Computed values

## cyclo[CH2CH2CH2CH2CH2CH2CH2CH2]_ads → cyclo[CH2CH2CH2CH2CH2CH2CH2CH]_ads + H_ads at the copper (111) surface
harmonic transition-state theory on rev-vdW-DF2 results
remark: this method missed its lab check on barriers
base-10 logarithm of the forward reaction rate constant in s⁻¹ at 200 °C: -1.6
base-10 logarithm of the forward reaction rate constant in s⁻¹ at 300 °C: 0.9
base-10 logarithm of the forward reaction rate constant in s⁻¹ at 400 °C: 2.7
log10(k_rev/s⁻¹) at 300 °C, per site at unit coverages: 9.6
log10 of the reactive sticking probability at 300 °C: -10.2

## polar orthorhombic (Pca21) Hf0.5Zr0.5O2 with Er on 6.25% of the cation sites and compensating vacancies on 1.56% of the O sites, stress-free, one quasi-random Hf15Zr15Er2O63 cell, uniform polarization reversal through the tetragonal structure
GGA-PBEsol results
remark: not checked against measurements
ΔEsw (switching barrier): 43.7 meV per formula unit
energy of the switched state relative to the initial state, with the dopant sites unchanged: 13.4 meV per formula unit
half the switched polarization along c: 49.6 μC/cm²

## surface reaction CNH(ads) → NH(ads) + C(ads) on Ru/Si-terminated, CsCl-structured RuSi(110)
r²SCAN+rVV10//rev-vdW-DF2 results
remark: the same calculation in rev-vdW-DF2 missed its lab check
activation barrier relative to the adsorbed reactant: 1.96 eV

## Sb substituting for one Mo atom at a depth of 5.0 Å in Si-terminated tetragonal MoSi2(112)
rev-vdW-DF2 results
Sb height above the topmost atoms of the clean surface: -4.78 Å
Sb off-centering distance: 0.27 Å
Sb–Si NN distance: 2.71 Å
Sb–Mo NN distance: 3.02 Å
AIM atomic charge q_Sb: 0.07 e
maximum host-atom displacement: 0.46 Å

## cubic Dy2O3, B incorporated on the O sublattice
r²SCAN with HSE06 band edges results
remark: the host's gap may be too narrow; the carriers probably lie mostly on the host's atoms; 4f levels left out
(+3/+2) thermodynamic transition level above the valence band edge: 3.50 eV
(+3/+2) thermodynamic transition level below the conduction band edge: 1.95 eV
(+2/0) thermodynamic transition level above the valence band edge: 4.11 eV
(+2/0) thermodynamic transition level below the conduction band edge: 1.34 eV

## p(2×2) buckled-dimer reconstruction of clean Si(100), band of the antisymmetric C-H stretch of CH2 bonded to C and N (the lower in wavenumber of 2 such; one mode per cell) at the reacting site after the step Hf(NEtMe)4 → Hf(NEtMe)3* + NEtMe*, simulation cell of 1.2 nm²
r²SCAN+rVV10 results
remark: not checked against measurements; this method's intensities are noisy on Si and Ge, and weak ones by twofold or more; the product may have lower forms
infrared intensity I⊥ (per cell, field perpendicular to the surface plane): 15 km/mol

## InP, Sn incorporated on the In sublattice, charge state +1, free-carrier scattering neglected, defect concentration 1 × 10²⁰ cm⁻³
PBEsol (partly with r²SCAN force constants) + T-matrix and Boltzmann transport results
remark: the same calculation in r2SCAN missed its lab check on dopants that give free carriers
average mass-only phonon-defect scattering rate at 0.5 THz: 7.1e-05 ns⁻¹
average mass-only phonon-defect scattering rate at 1 THz: 0.0018 ns⁻¹
average mass-only phonon-defect scattering rate at 1.5 THz: 0.029 ns⁻¹
average mass-only phonon-defect scattering rate at 2 THz: 0.14 ns⁻¹
average mass-only phonon-defect scattering rate at 3 THz: 0.016 ns⁻¹

## Cu2O(100) with 5.6×10¹⁴ cm⁻² bridging OH (copper native oxide model), reaction O-H* + MoCl5 → O-MoCl4* + HCl at a full inhibitor layer of bis(dimethylamino)dimethylsilane (bound by SiMe2(NMe2)2 + H* → SiC4H12N* + C2H7N; 1.4 per nm²), less one molecule per cell,, supercell area of 1.43 nm²
r²SCAN+rVV10 results
remark: not checked against measurements
apparent activation energy relative to the separated reactants: -2.45 eV
ΔE‡ (from the adsorbed state): 0.52 eV
ETS(inhibited) − ETS(uninhibited), each at its best site: -0.21 eV
energy of the adsorbed products relative to the separated reactants: -2.72 eV
net reaction energy with reactants and products at infinite separation: -2.39 eV

## bare W(110) surface, reaction MoCl5 → MoCl4* + Cl* at a full inhibitor layer of bis(dimethylamino)dimethylsilane (bound by SiMe2(NMe2)2 → SiC4H12N* + C2H6N*; 1.3 per nm²), supercell area of 1.48 nm²
rev-vdW-DF2//r²SCAN+rVV10 results
remark: not checked against measurements; an unconfirmed saddle; the inhibitors move aside, over an unknown barrier
apparent activation energy relative to the separated reactants: -3.54 eV
ETS(inhibited) − ETS(uninhibited), each at its best site: 2.60 eV

## bare Ru(0001), surface Ru atom (bonded to H and 9 Ru, and to N of the adsorbate; 0.1 Å above the adsorbate-free surface's top heavy atom) beside the adsorbed product of the step NH3 → NH2* + H* (NH3 dissociates at a bond to H), coverage 0.99 per nm²
RPBE ΔSCF on r²SCAN+rVV10 geometries results
remark: the product may have lower forms
binding energy Eb of the ruthenium 3d5/2 level with respect to the Fermi energy after calibration to one experimental line: 279.88 eV
Ru 3d5/2 chemical shift referenced to the substrate's own Ru 3d5/2 line: -0.11 eV

## FeH(CO)2 + H⁻ channel of DEA to gaseous FeH2(CO)2
PBE0-D3(BJ)//ωB97X-D3(BJ) results
remark: not checked against measurements; a ground state's spin is unsure
0 K thermochemical threshold energy: 1.87 eV

## perovskite SrTiO3 with 1 In and 1 Nb both substituting for Ti per 4 formula units, most stable configuration found, fully relaxed, P1 symmetry, pseudocubic a ≤ b ≤ c
PBEsol on r²SCAN+rVV10 geometries results
remark: this method missed its lab check
a-axis high-frequency permittivity ε∞: 5.27
electronic dielectric constant ε∞ along b: 5.28
ε∞ (E ∥ c): 5.33

## SiCl3I adsorbed on Si-terminated TaSi2(10-12)
rev-vdW-DF2 results
ΔE_ZPE,ads: 0.02 eV
Bader net charge Q_ads: -0.04 e
work function shift on adsorption at 1 adsorbate per 1.53 nm²: -0.08 eV
highest-frequency harmonic mode of the adsorbate: 579 cm-1

## monoclinic HfO2, S incorporated on the O sublattice, charge state 0, 3-fold coordinated O site, C1 symmetry
PBEsol at r²SCAN's lattice results
average distance between the defect S atom and 2 neighboring Hf atoms: 2.370 Å

## silanol-terminated SiO2(101) in the α-cristobalite structure, αOH = 4.9 OH/nm² (single silanols only), reaction O-AlCl2* + H2O → O-AlCl(OH)* + HCl (co-reactant's ligand exchange; following O-H* + AlCl3 → O-AlCl2* + HCl; the grafted Al is bonded to one O and one OH of the surface), surface supercell of 1.63 nm²
r²SCAN+rVV10 results
Bader partial charge of the reacting aluminum atom at the transition state: 2.57 e
Bader partial charge of the reacting chlorine atom at the transition state: -0.74 e
Bader partial charge of the reacting oxygen atom at the transition state: -1.35 e
Bader partial charge of the reacting hydrogen atom at the transition state: 0.64 e

## Pb on Sn's site in free-standing monolayer 1T-SnS2
HSE06 results
remark: one charge is never the lowest in HSE06 (negative U); a charge is only barely stable; such values missed their lab check
(+2/+1) thermodynamic transition level above the valence band edge: 0.40 eV
(+2/+1) thermodynamic transition level below the conduction band edge: 2.13 eV
(+2/+1) transition level referenced to vacuum: -7.05 eV